{"formula": "ZrCoZn5", "sg": "P4/mmm", "xc": "PET-OMat-S (machine-learned potential)", "volume [Å3/atom]": 16.2}
{"formula": "TiIrGe", "sg": "P-6m2", "xc": "PET-OMat-S (machine-learned potential)", "volume [Å3/atom]": 15.3}
{"formula": "Fe5PtNi6", "sg": "Cmmm", "xc": "PET-OMat-S (machine-learned potential)", "modulus of rigidity (Hill average) [GPa]": 83.20, "Hill Young's modulus E_H [GPa]": 213.2, "ν (Hill average)": 0.281, "longitudinal acoustic velocity (polycrystalline average) [km s⁻¹]": 5.276, "transverse elastic wave velocity in the polycrystal [km s⁻¹]": 2.910, "Debye temperature derived from elastic moduli [K]": 426.0}
{"formula": "ZrNb2Si2C5", "sg": "P3m1", "xc": "WC", "remark": "doubtful: it includes the strain energy of another functional's geometry", "formation energy from the elements [eV per atom]": 0.05}
{"formula": "Ta7Cr", "sg": "I4/mmm", "xc": "HSE12s", "volume [Å3/atom]": 17.3}
{"formula": "NaNCO", "sg": "R-3", "xc": "HSE06+D3(BJ)", "calculated minimum direct band gap [eV]": 6.449}
{"formula": "TaCo5", "sg": "P-62m", "case": "lattice parameters set to TaCu5 values", "xc": "r²SCAN", "average nearest-neighbour interatomic distance [angstrom]": 2.543, "average nearest-neighbor distance at the 12-coordinate Co site [angstrom]": 2.610}
{"formula": "Pt7Al", "sg": "Fm-3m", "case": "+1% axial strain in the [111] direction", "xc": "r2SCAN+SOC", "calculated bandgap [eV]": 0.00}
{"formula": "ZnHgTe2", "sg": "P2_1/m", "xc": "SCAN+rVV10", "calculated minimum direct band gap [eV]": 0.749}
{"formula": "VPt2Se5Te", "sg": "P3m1", "xc": "r2SCAN+SOC", "net spin moment [μB per atom]": 0.16}
{"formula": "K2AuCuSe2", "sg": "C2/m", "xc": "Hartree-Fock", "calculated minimum direct band gap [eV]": 8.503}
{"formula": "MnNiSi4", "sg": "P4/mmm", "xc": "r²SCAN", "a [angstrom]": 2.753, "unit cell dimension c [angstrom]": 10.13, "ρ [g/cm³]": 4.889, "average nearest-neighbour interatomic distance [angstrom]": 2.359}
{"formula": "Au4Mg3", "sg": "Immm", "xc": "HSEsol", "calculated bandgap [eV]": 0.00}
{"formula": "RhCu7", "sg": "Fm-3m", "xc": "LDA", "formation energy from the elements [eV per atom]": 0.02}
{"formula": "C6H12N2S4", "sg": "P-1", "xc": "rVV10", "volume [Å3/atom]": 10.6}
{"formula": "Cd5HgS3Te3", "sg": "Cm", "xc": "r²SCAN", "volume [Å3/atom]": 30.2}
{"formula": "Ta3W2Mo3", "sg": "Pmmm", "case": "-1% biaxial strain in the (001) plane", "xc": "r²SCAN", "density of states N(E) averaged over approximately E_F ± 0.2 eV [states/eV per atom]": 0.483, "strain energy [meV/atom]": 5.161, "⟨σ_∥⟩ (tension positive) [GPa]": -4.942}
{"formula": "Mn2CrTiS6", "sg": "R3", "xc": "GGA-PBEsol", "remark": "not the ground state", "density of states N(E) averaged over approximately E_F ± 0.2 eV [states/eV per atom]": 0.608, "degree of spin polarisation around E_F [%]": -50.27, "largest local magnetic moment (spin contribution) [μB]": 2.230}
{"formula": "TlFeSe2", "sg": "C2/m", "xc": "TPSS", "remark": "not the ground state; doubtful", "density of states N(E) averaged over approximately E_F ± 0.2 eV [states/eV per atom]": 0.656}
{"formula": "MoSbO5", "sg": "C2/c", "case": "at p = 4 GPa", "xc": "PBEsol+DMFT", "largest local d moment surviving at long times in the paramagnet [μB]": 0.400, "largest instantaneous d-shell magnetic moment [μB]": 1.615, "effective mass enhancement": 1.983}
{"formula": "K2MgZrSe3S", "sg": "P1", "xc": "r²SCAN", "remark": "doubtful", "m_e* [mₑ]": 0.58}
{"formula": "Ca2SeF2", "sg": "P-3m1", "xc": "HSE", "m_e* [mₑ]": 0.54}
{"formula": "MgAgAlSe3", "sg": "Cm", "case": "ordered Cm structure with 71% unlike-atom pairs", "xc": "LDA (VWN)", "calculated bandgap [eV]": 0.65}
{"formula": "Y3TaO7", "sg": "Cmcm", "case": "(010) in-plane biaxial strain of -1%", "xc": "AK13", "calculated bandgap [eV]": 3.96}
{"formula": "Nb2VPt", "sg": "P42/mmc", "case": "spins alternating (100) planes", "xc": "HSE", "net spin moment [μB per atom]": 0.00}
{"formula": "EuAu", "sg": "Cmcm", "case": "(001) in-plane biaxial strain of +1.6%", "xc": "EV93", "net spin moment [μB per atom]": 3.69}
{"formula": "Y4Zn4AlPb", "sg": "P4/m", "case": "-1.6% biaxial strain in the (100) plane", "xc": "r²SCAN", "unit cell dimension c [angstrom]": 4.417, "ρ [g/cm³]": 6.453, "average nearest-neighbour interatomic distance [angstrom]": 2.739, "shortest bond length from Zn to its first coordination sphere [angstrom]": 2.475, "longest Zn bond length in the first coordination shell [angstrom]": 3.148, "out-of-plane strain normal to (100) [%]": 1.047}
{"formula": "InAl2P3", "sg": "C2/m", "xc": "LDA", "calculated minimum direct band gap [eV]": 0.616}
{"formula": "YAl2CNO", "sg": "R-3m", "xc": "r²SCAN", "calculated minimum direct band gap [eV]": 1.448}
{"formula": "D03 Fe3Ge", "case": "without spin polarization", "xc": "mBEEF", "calculated bandgap [eV]": 0.16}
{"formula": "Sr2TeSe2", "sg": "I4/mmm", "xc": "GGA-PBEsol", "m_e* [mₑ]": 0.30}
{"formula": "InGa3N4", "sg": "R3m", "xc": "r²SCAN", "modulus of rigidity (Hill average) [GPa]": 88.20, "Hill Young's modulus E_H [GPa]": 226.6, "elastic tensor component C11 [GPa]": 315.4, "elastic tensor component C12 [GPa]": 108.5, "elastic tensor component C13 [GPa]": 90.06}